First-principles data

[DFT (r2SCAN)] Ca2RhZn3 (space group R-3m): density of states N(E) averaged over approximately EF ± 0.4 eV = 0.565 states/eV per atom
[r2SCAN+D3(BJ)-ATM+SOC] Sc3Pd2 (space group R-3), neutral Sc vacancy (5-fold site), 30-atom cell, Sc-rich (remark: doubtful: it includes the strain energy of another functional's geometry): formation energy E_f = 2.60 eV
[rev-vdW-DF2] F6 Nb1 Rb2 (space group P-3m1, no. 164), O-for-F substitution, 5.56% O (remark: doubtful: the cells may differ in a second way, such as a distortion that only some of them made, so their differences needn't come from the stated change): density of states N(E) averaged over approximately EF ± 0.4 eV = 0.074 states/eV per atom
[HSE03+SOC] perovskite YGaO3 (space group Pnma), (001) surface, 7.9 Å film: electron affinity (EA) = 2.84 eV
[DFT (PBEsol)] Ba2PdAg3Sb4 (space group P-4m2), neutral Ag interstitial, 30-atom cell (remark: doubtful): density of states N(E) averaged over approximately EF ± 0.4 eV = 0.349 states/eV per atom
[hybrid DFT (HSE06)] B2 Co1 La1 Ru1 (space group I-4m2, no. 119): density of states N(E) averaged over approximately EF ± 0.4 eV = 0.211 states/eV per atom
[DFT (LDA)] I6 Mg2 V1 (space group C2/m, no. 12), 2D slab, 2 layers: largest on-site spin moment = 2.542 Bohr magnetons
[SCAN] ReSTe (space group F-43m), Ge substituting for Re, 1 in 16 (remark: doubtful: the moment doesn't fit the electron count, so bands are partly filled on this k-mesh): total spin moment per cell = 1.75 Bohr magnetons, largest on-site spin moment = 0.530 Bohr magnetons
[hybrid DFT (HSE06)] Ca2 Ga2 Sr1 (space group P4/mbm, no. 127), K-for-Sr substitution, 1 in 6 (remark: doubtful): density of states N(E) averaged over approximately EF ± 0.4 eV = 0.485 states/eV per atom
[DFT (r2SCAN)] Sb2SeTe2, neutral Te-on-Se antisite in a sheet, 20-atom cell (remark: doubtful): E_vac − E_VBM = 5.28 eV
[hybrid DFT (HSE06)] BaCa2P2 (space group P-3m1), (10-11) surface, 7.2 Å film: computed bandgap energy = 2.30 eV
[PET-OMAD-S (machine-learned potential)] Cu1 Hf2 Si4(001) surface (space group Cmcm, no. 63), 3.6 Å film: surface energy = 1.86 J/m^2
[DD-RSH-CAM] zinc-blende CdS (space group F-43m), Te substituting for Cd, 1 in 16: computed largest eigenvalue gap in the neighborhood of the Fermi level = 1.803 eV, computed energy gap between occupied and unoccupied states = 1.803 eV [expt.: undoped CdS (sphalerite, F-43m): band gap = 2.42 eV (298 K)]
[r2SCAN+SOC] S6 Se2 Sn3 Ti1 (space group C2, no. 5), I-for-Se substitution, 1 in 4 (remark: doubtful: it includes the strain energy of another functional's geometry): ΔE_sub = -0.11 eV
[DFT (PBEsol)] Hf1 N1 Ti1 (space group C2/m, no. 12), neutral antisite Ti on the Hf sublattice, 36-atom cell, from the pure elements: formation energy E_f = 0.01 eV
[DFT (r2SCAN)] Ag3 Al4 Co4 Cu1 Ni4 (space group Immm, no. 71): computed bandgap energy = 0.00 eV
[DFT (LDA)] Rh1 Sb1 V1(110) surface (space group F-43m, no. 216), 4.2 Å film: E_vac − E_VBM = 4.44 eV
[HSEsol] Pd1 Rb2 Se2 (space group Immm, no. 71): atomic volume = 28.5 Å3/atom
[DFT (r2SCAN)] ordered In0.8Al0.2P0.4As0.6 (space group Cm, no. 8): hole effective mass (harmonic mean over directions) = 0.152 m0
[DFT (r2SCAN)] Sc2V3O8 (space group C2/m): lattice parameter a = 10.62 Å, unit-cell parameter b = 5.752 Å, unit-cell edge length c = 4.944 Å, crystallographic density Dx = 4.348 g/cm³, mean nearest-neighbor separation = 1.980 Å, angle β between the conventional lattice vectors a and c = 110.3 degrees
[r2SCAN+rVV10] K2MgH4 (space group I4/mmm), (001) surface, 13.4 Å film (remark: doubtful: it includes the strain energy of another functional's geometry): surface energy = 0.21 J/m^2
[DFT (r2SCAN)] hexagonal Ga2S3, I-for-S substitution (site 3 of 3), 1 in 18: ΔE_sub = 1.87 eV
[DFT (PBEsol)] Ni2 Sn1 U2(100) surface (space group P4/mbm, no. 127), 10.0 Å film: vacuum work function = 3.52 eV
[r2SCAN+D3(BJ)] H1 S2 Ta1 (space group R3m, no. 160): average electron effective mass = 0.66 m0